DFT results

* Mn-Co-Ni compound MnCo₂Ni₈ [C2/m]: MEAM (force field) lowest optical phonon frequency at Γ (imaginary shown as negative) 156.5 cm-1
* lead cadmium fluoride (PbCdF₄) [P4/mmm]: DFT-PBEsol lowest optical phonon frequency at Γ (imaginary shown as negative) 80.94 cm-1
* hafnium cobalt nickel silicide (Hf₄CoNi₃Si₄) [Pm]: MACE-MPA-0 (machine-learned potential) lowest optical phonon frequency at Γ (imaginary shown as negative) 80.36 cm-1
* lithium hafnium cobalt germanide (LiHfCoGe) [F4̄3m]: hybrid DFT (HSE06) lowest optical phonon frequency at Γ (imaginary shown as negative) 189.7 cm-1
* ordered Cd₀.₂₅Hg₀.₇₅S₀.₇₅Te₀.₂₅ [R3m]: DFT-PBEsol lowest optical phonon frequency at Γ (imaginary shown as negative) 12.47 cm-1
* Sr-Ca compound SrCa₆ [R3̄]: PET-OMat-S (machine-learned potential) lowest optical phonon frequency at Γ (imaginary shown as negative) 36.06 cm-1
* La-Li-Al-Sn compound La₂Li₃AlSn₄ [P4̄m2]: PET-OMAD-S (machine-learned potential) lowest optical phonon frequency at Γ (imaginary shown as negative) 54.23 cm-1
* lanthanum gold germanide (La₄Au₃Ge) [Pmm2]: DFT-PBEsol lowest optical phonon frequency at Γ (imaginary shown as negative) 28.36 cm-1
* C₂₈H₃₀O₂S₂ [P1̄]: PET-OMat-S+D3(BJ) (machine-learned potential) lowest optical phonon frequency at Γ (imaginary shown as negative) 30.10 cm-1
* ordered Ta₂V₃Ge₀.₅Si₀.₅ [P3̄m1]: PET-OMAD-S (machine-learned potential) lowest optical phonon frequency at Γ (imaginary shown as negative) 89.49 cm-1
* Ta-Ru-Rh-Al compound TaRu₂RhAl₂ [P4mm]: PET-OMat-S (machine-learned potential) lowest optical phonon frequency at Γ (imaginary shown as negative) 94.59 cm-1
* scandium indium gallium selenide (ScInGa₂Se₆) [Imm2]: DFT-PBEsol lowest optical phonon frequency at Γ (imaginary shown as negative) -144.9 cm-1
* cadmium beryllium selenide (Cd₃Be₂Se₅) [Imm2]: SevenNet-0+D3(BJ) (machine-learned potential) lowest optical phonon frequency at Γ (imaginary shown as negative) 29.73 cm-1
* ordered Mg₀.₂₅Cd₀.₇₅Se₀.₅Te₀.₅ [Cmmm]: DFT-PBEsol lowest optical phonon frequency at Γ (imaginary shown as negative) -54.40 cm-1, reflectance (589 nm) 38.41 %, real refractive index (589 nm) 4.151, optical extinction coefficient at a wavelength of 589 nm 0.651, real refractive index (193 nm) 1.521, optical extinction coefficient at a wavelength of 193 nm 1.850
* Ti2Nb2IrCu [P4/mmm]: PET-MAD-S 1.6 (machine-learned potential) lowest optical phonon frequency at Γ (imaginary shown as negative) 93.79 cm-1
* copper rhodium tin selenide (CuRhSnSe₄) [Imma]: MACE-MPA-0 (machine-learned potential) lowest optical phonon frequency at Γ (imaginary shown as negative) 48.49 cm-1
* cesium sodium ytterbium iodide (Cs₂NaYbI₆) [Fm3̄m]: SevenNet-0 (machine-learned potential) lowest optical phonon frequency at Γ (imaginary shown as negative) -32.39 cm-1
* CsIO₃ (cesium iodate) [R3m], -2.4% (0001) biaxial strain, out-of-plane dimension fixed: DFT (r2SCAN) lowest optical phonon frequency at Γ (imaginary shown as negative) 86.57 cm-1
* PbSn2ZnSe4 [P2/m]: PET-OMat-S (machine-learned potential) lowest optical phonon frequency at Γ (imaginary shown as negative) -78.49 cm-1
* Hf-Ir-Zn compound Hf₄IrZn₃ [Pmmm]: DFT (r2SCAN) lowest optical phonon frequency at Γ (imaginary shown as negative) 44.63 cm-1
* Pb₂S₂SeZn [Cmc2₁]: MACE-MPA-0 (machine-learned potential) lowest optical phonon frequency at Γ (imaginary shown as negative) 35.52 cm-1
* Cd2Zn2TeS3 [Cm]: MACE-MPA-0 (machine-learned potential) lowest optical phonon frequency at Γ (imaginary shown as negative) 45.71 cm-1
* BiNbO₄ (bismuth niobate) [I4₁/a]: DFT-PBEsol lowest optical phonon frequency at Γ (imaginary shown as negative) 69.64 cm-1
* Ge₂In₂La₂O [I4/mmm]: SevenNet-0 (machine-learned potential) lowest optical phonon frequency at Γ (imaginary shown as negative) 15.85 cm-1
* TaO₂ (tantalum dioxide) [I4₁/a]: MACE-MPA-0 (machine-learned potential) lowest optical phonon frequency at Γ (imaginary shown as negative) 51.69 cm-1
* NaPbLaBr6 [P3]: PET-MAD-S 1.6 (machine-learned potential) lowest optical phonon frequency at Γ (imaginary shown as negative) 29.54 cm-1
* titanium copper boride (TiCuB) [Cmcm]: PET-OMat-S (machine-learned potential) lowest optical phonon frequency at Γ (imaginary shown as negative) 179.3 cm-1
* Pd₃Sb₂Sn₃ [R3̄m]: PET-OMAD-S (machine-learned potential) lowest optical phonon frequency at Γ (imaginary shown as negative) -81.39 cm-1
* Ba-Au-Ag-Pb compound Ba₂AuAg₃Pb₄ [P4̄m2]: PET-OMAD-S (machine-learned potential) lowest optical phonon frequency at Γ (imaginary shown as negative) -26.90 cm-1
* calcium beryllium selenide (CaBeSe₂) [I4̄2d]: PET-OMat-S (machine-learned potential) lowest optical phonon frequency at Γ (imaginary shown as negative) 50.00 cm-1
* Zr-Pt compound Zr₃Pt [Cmcm]: PET-OMat-S (machine-learned potential) lowest optical phonon frequency at Γ (imaginary shown as negative) 63.31 cm-1
* scandium indium telluride (Sc₂InTe) [R3̄m]: hybrid DFT (HSE06) lowest optical phonon frequency at Γ (imaginary shown as negative) 102.0 cm-1